AcB2O4Br (space group P-1); r²SCAN; average Ac Bader charge 2.36 e; average B Bader charge 2.43 e; average O Bader charge -1.62 e; average Br Bader charge -0.74 e
PaCl4 (space group No. 141); r²SCAN+rVV10; principal component of the electric field gradient at the chlorine site 5.59 ×10²¹ V/m²; EFG asymmetry parameter η at the Cl site 0.40; magnitude of C_Q(Cl) 11.1 MHz; highest nuclear quadrupole resonance frequency of chlorine 5.67 MHz